Q: What does HSE06 ΔSCF on r2SCAN+rVV10 geometries give for a surface Al atom (bonded to 5 O, and to F of the adsorbate; 1.9 Å below the adsorbate-free surface's top heavy atom) beside intact adsorbed TiF4 on a-Al$_2$O$_3$ (7.2 OH/nm²) (coverage = 0.90/nm2) (remark: its lab check passed, but had no case like this; one small patch, and a learned potential made the glass; the surface is metastable, as it has a lower form; partly dissociated, with a bond stretched by over 18%; its calibration, in a metal, may not carry over; a bond of the surface opens)?
A: The binding energy E$_b$ of the aluminum 2p3/2 level with respect to the vacuum level of the surface without adsorbates (calibrated to one measured line) is 79.72 eV.